Calculated properties

r2SCAN+SOC gives monoclinic AgInAs₂ in P2/m, #10 (remark: doubtful) an average v_F of 6.908 10⁵ m/s.